Q: What does r2SCAN meta-GGA give for anhydrite (anhydrous calcium sulfate)?
A: The longest S–neighbour distance in the first coordination sphere is 1.480 Å.

Q: What does r2SCAN meta-GGA give for K3Cs5S2Se2 [#8] (uniaxially strained by -1.2% along [100])?
A: The longest S–neighbour distance in the first coordination sphere is 3.607 Å and the average Poisson strain is 0.454 %.

Q: What does HSE06+D3 give for elemental sulfur [#67]?
A: The longest S–neighbour distance in the first coordination sphere is 1.861 Å.

Task: estimate the r2SCAN meta-GGA result for CsCuS (cesium copper sulfide) [#63] (uniaxially strained by +2.4% along [010]).
Answer: longest S–neighbour distance in the first coordination sphere 2.150 Å and average Poisson strain -0.795 %